Simulation summary

compound; symmetry; method; result
Tl2HgBr4; C2/m, No. 12; r2SCAN+rVV10; "Tl-site Vzz 5.34 ×10²¹ V/m²; Tl-site field-gradient asymmetry parameter 0.73"
MgV4S8; R-3m, No. 166; r²SCAN; "Mg-site Vzz -0.35 ×10²¹ V/m²; Mg-site field-gradient asymmetry parameter 0.00; Mg quadrupolar coupling constant CQ (absolute value) 1.70 MHz; highest nuclear quadrupole resonance frequency of magnesium 0.510 MHz"